| Crystal | System | Theory | Remark | Bulk-to-segregation-site energy difference for the solute, substitutional in bulk RuAl as reference (negative = exothermic segregation) [eV] |
|---|---|---|---|---|
| S substituting for Al at the Σ9 (221)[1-10] symmetric tilt grain boundary in CsCl-type RuAl | substituting on the most open Al site, one solute atom per 0.80 nm² | DFT (r2SCAN) | not checked against measurements | -0.18 |
| Al_Ru substitutional defect at the coincidence-site interface of RuAl(110) and TiN(111) with Ti termination of TiN | substituting for Ru 1.1 Å from the interface plane, one antisite atom per 1.64 nm², matched at 13:21 surface cells, rotated by 11.3°, TiN strained by 1.7% and -1.2% | DFT (r2SCAN) | not checked against measurements; an idealized interface, with no sites tried inside the TiN | 0.08 |
| Cu substituting for Al at the metastable form of the coincidence interface of RuAl(110) with O-terminated α-quartz SiO2(0001) | Al replaced by a solute atom 2.7 Å from the interface, coverage one solute per 1.26 nm², 10 and 6 surface cells matched, relative rotation 0°, SiO2 strained 1.1% and -1% | DFT (r2SCAN) | not checked against measurements; an idealized interface, with no sites tried inside the SiO2; the partner has distorted; the clean interface may be only metastable; may not be fully relaxed; the host has moments that may be an artifact; the interface was relaxed in a higher electronic state | -0.22 |
| Cl substituting for Al at the coincidence interface of RuAl(110) with Si-terminated 3C-SiC(111) | substituting on the most open Al site, one solute atom per 1.64 nm², matched at 13:20 surface cells, rotated by 16.1°, SiC strained by 0.8% and -1.3% | DFT (r2SCAN) | not checked against measurements; an idealized interface, with no sites tried inside the SiC; the host has moments that may be an artifact | -1.32 |
| Si on the Al site at the coincidence interface between RuAl(110) and Ta-terminated TaN(0001) in the WC structure | substituting on the most compressed Al site, one solute atom per 1.51 nm², matched at 6:10 surface cells, rotated by 24.7°, TaN strained by 1.6% and -0.5% | DFT (r2SCAN) | not checked against measurements; an idealized interface, with no sites tried inside the TaN | 0.26 |